Simulation summary

| Formula | Space group | Method | Result |
|---|---|---|---|
| Rb2Sc2USe6 | C2/m | r2SCAN+rVV10 | minimum Sc–Se interatomic distance 2.72 Å; minimum U–Se interatomic distance 2.82 Å; minimum Rb–Se interatomic distance 3.38 Å |
| Y8Si3AsTe4 | R-3m | r2SCAN+rVV10 | minimum Y–Si interatomic distance 2.87 Å; minimum Y–As interatomic distance 2.90 Å; minimum Y–Te interatomic distance 3.12 Å |
| Li2RuBr6 | P-31m | r2SCAN+rVV10 | minimum Ru–Br interatomic distance 2.50 Å; minimum Li–Br interatomic distance 2.67 Å |
| K3GdBr3Cl3 | R3 | r2SCAN+rVV10 | minimum Gd–Cl interatomic distance 2.67 Å; minimum Gd–Br interatomic distance 2.82 Å; minimum K–Cl interatomic distance 3.04 Å |